{"compound": "ilmenite sodium metabismuthate", "space_group": "R-3", "method": "DFT (r2SCAN)", "Na root mean square displacement (1D RMSD) at 298 K [angstrom]": 0.117, "Bi root mean square displacement (1D RMSD) at 298 K [angstrom]": 0.081, "O root mean square displacement (1D RMSD) at 298 K [angstrom]": 0.100}
{"compound": "YBO3", "space_group": "P-1", "method": "DFT (r2SCAN)", "Y root mean square displacement (1D RMSD) at 298 K [angstrom]": 0.067, "B root mean square displacement (1D RMSD) at 298 K [angstrom]": 0.072, "O root mean square displacement (1D RMSD) at 298 K [angstrom]": 0.087}